Task: estimate the r²SCAN result for YMg2Pd5 (I4/mmm, no. 139).
Answer: median phonon energy weighted by contribution to the resistivity at 77 K 12 meV

Task: estimate the r²SCAN result for ordered Ba0.5Sr0.5GaSi (P-3m1, no. 164).
Answer: median phonon energy weighted by contribution to the resistivity at 77 K 4.6 meV

Task: estimate the r²SCAN result for Ti5Si3O (P63/mcm, no. 193).
Answer: median phonon energy weighted by contribution to the resistivity at 77 K 22 meV

Q: What does PBEsol + SOC give for Cu2GeTe3 (Imm2, no. 44)?
A: The median phonon energy weighted by contribution to the resistivity at 77 K is 6.5 meV.

Task: estimate the r²SCAN result for ThRh2B2C (I4/mmm, no. 139).
Answer: median phonon energy weighted by contribution to the resistivity at 77 K 11 meV

Task: estimate the r²SCAN result for WAlB (Cmcm, no. 63).
Answer: median phonon energy weighted by contribution to the resistivity at 77 K 17 meV

Task: estimate the PBEsol + SOC result for SrAuIn3 (I4mm, no. 107).
Answer: median phonon energy weighted by contribution to the resistivity at 77 K 6.7 meV

Q: What does r²SCAN give for tetragonal MoGe2?
A: The median phonon energy weighted by contribution to the resistivity at 77 K is 23 meV.

Q: What does r²SCAN give for ordered TiGe0.75Si0.25 (P21/m, no. 11)?
A: The median phonon energy weighted by contribution to the resistivity at 77 K is 19 meV.

Task: estimate the r²SCAN result for Pr7Pt3 (P63mc, no. 186).
Answer: median phonon energy weighted by contribution to the resistivity at 77 K 7.2 meV

Task: estimate the PBEsol + SOC result for Hf2Zn (I4/mmm, no. 139).
Answer: median phonon energy weighted by contribution to the resistivity at 77 K 11 meV

Q: What does r²SCAN give for Sr5Al9 (R-3m)?
A: The median phonon energy weighted by contribution to the resistivity at 77 K is 18 meV.

Task: estimate the r²SCAN result for Mo2RhPt (Pmm2, no. 25).
Answer: median phonon energy weighted by contribution to the resistivity at 77 K 20 meV

Q: What does GGA-PBEsol give for Sc5Rh4Si10 (P4/mbm)?
A: The median phonon energy weighted by contribution to the resistivity at 77 K is 13 meV.

Q: What does r²SCAN give for Th2Tl (I4/mcm, no. 140)?
A: The median phonon energy weighted by contribution to the resistivity at 77 K is 6.8 meV.

Task: estimate the r²SCAN result for Hf3Ge2 (P4/mbm, no. 127).
Answer: median phonon energy weighted by contribution to the resistivity at 77 K 12 meV

Task: estimate the r²SCAN result for Pt2SnSi2 (P63/mmc, no. 194).
Answer: median phonon energy weighted by contribution to the resistivity at 77 K 9.2 meV

Task: estimate the r²SCAN result for LaRu2As2 (I4/mmm, no. 139).
Answer: median phonon energy weighted by contribution to the resistivity at 77 K 4.1 meV

Task: estimate the r²SCAN result for Y3Co3Si7 (Amm2, no. 38).
Answer: median phonon energy weighted by contribution to the resistivity at 77 K 8.8 meV

Q: What does r²SCAN give for TbPdAl (P-62m)?
A: The median phonon energy weighted by contribution to the resistivity at 77 K is 10 meV.

Q: What does r²SCAN give for Nb3Mo5 (Im-3m)?
A: The median phonon energy weighted by contribution to the resistivity at 77 K is 22 meV.

Task: estimate the r²SCAN result for KCu4S3 (P4/mmm, no. 123).
Answer: median phonon energy weighted by contribution to the resistivity at 77 K 7.2 meV

Task: estimate the PBEsol + SOC result for ZrPtCu4 (F-43m, no. 216).
Answer: median phonon energy weighted by contribution to the resistivity at 77 K 13 meV

Task: estimate the r²SCAN result for Pd2AgZn (P4/mmm, no. 123).
Answer: median phonon energy weighted by contribution to the resistivity at 77 K 12 meV

Task: estimate the r²SCAN result for NbSiAs (P4/nmm, no. 129).
Answer: median phonon energy weighted by contribution to the resistivity at 77 K 16 meV

Q: What does PBEsol + SOC give for Sc3Ir2PdSn3 (P-62m, no. 189)?
A: The median phonon energy weighted by contribution to the resistivity at 77 K is 8.7 meV.

Task: estimate the PBEsol + SOC result for Nb3Bi (Pm-3n).
Answer: median phonon energy weighted by contribution to the resistivity at 77 K 20 meV

Task: estimate the r²SCAN result for LuNi2Ge2 (I4/mmm, no. 139).
Answer: median phonon energy weighted by contribution to the resistivity at 77 K 9.7 meV

Q: What does r²SCAN give for CaPdAl (Pbcm, no. 57)?
A: The median phonon energy weighted by contribution to the resistivity at 77 K is 13 meV.

Q: What does r²SCAN give for YNi6Ge4 (P-6m2)?
A: The median phonon energy weighted by contribution to the resistivity at 77 K is 15 meV.

Task: estimate the r²SCAN result for Ti3B4 (Immm, no. 71).
Answer: median phonon energy weighted by contribution to the resistivity at 77 K 34 meV

Task: estimate the PBEsol + SOC result for MgTa3Ru4 (I4/mmm, no. 139).
Answer: median phonon energy weighted by contribution to the resistivity at 77 K 16 meV